HSE06 run on silicon(IV) sulfide in P21/c, No. 14, carriers: electrons finished: effective mass m* of electrons along the axis of smallest mass from the HSE06 hybrid functional = 0.27 m0, HSE06 conduction-band effective mass in the heavy-mass direction = 15.59 m0, assured conduction-band density of states effective mass at the HSE06 level = 2.08 m0, electron Fermi-surface complexity factor calculated with the HSE06 hybrid functional = 5.3, assured electron complexity factor (HSE06) = 5.3, minimum same-k energy spacing from the lowest conduction band to the next near the conduction band minimum in HSE06 = 0.00 eV
HSE06 run on ordered Cd0.5Zn0.5GeP2 in I-4, No. 82, carriers: electrons finished: effective mass m* of electrons along the axis of smallest mass from the HSE06 hybrid functional = 0.25 m0, HSE06 conduction-band effective mass in the heavy-mass direction = 0.29 m0, assured conduction-band density of states effective mass at the HSE06 level = 0.23 m0, electron Fermi-surface complexity factor calculated with the HSE06 hybrid functional = 2.1, assured electron complexity factor (HSE06) = 1.2, minimum same-k energy spacing from the lowest conduction band to the next near the conduction band minimum in HSE06 = 0.22 eV
HSE06 run on Ra2PrInTe5 in Cmc21, No. 36, carriers: both (remark: without spin-orbit coupling) finished: effective mass m* of electrons along the axis of smallest mass from the HSE06 hybrid functional = 0.15 m0, HSE06 conduction-band effective mass in the heavy-mass direction = 0.86 m0, n-type DOS effective mass m_d* at the HSE06 level = 0.28 m0, assured conduction-band density of states effective mass at the HSE06 level = 0.28 m0, electron Fermi-surface complexity factor calculated with the HSE06 hybrid functional = 1.2, assured electron complexity factor (HSE06) = 1.2
HSE06 run on Cu2GaBS4 in I-4, carriers: electrons finished: effective mass m* of electrons along the axis of smallest mass from the HSE06 hybrid functional = 0.40 m0, HSE06 conduction-band effective mass in the heavy-mass direction = 0.82 m0, assured conduction-band density of states effective mass at the HSE06 level = 0.75 m0, electron Fermi-surface complexity factor calculated with the HSE06 hybrid functional = 2, assured electron complexity factor (HSE06) = 1.9, minimum same-k energy spacing from the lowest conduction band to the next near the conduction band minimum in HSE06 = 0.03 eV